| compound | system | functional | bond length d(Ni-F) [Å] | minimum Ni–O(H2O) bond distance [Å] | longest Ni–OH2 bond length [Å] |
|---|---|---|---|---|---|
| [NiF2(H2O)4]⁺ dissolved in water | octahedral, doublet | B3LYP-D4/C-PCM with no outer waters | 1.784 | 2.016 | 2.024 |